1. rhombohedral Mg3N2 (magnesium nitride) [R-3c], +0.5% uniaxial strain parallel to [0001]: DD-PBE0 calculated direct band gap 2.382 eV [experiment: unstrained Mg3N2 (anti-bixbyite, Ia-3): band gap = 2.8 eV]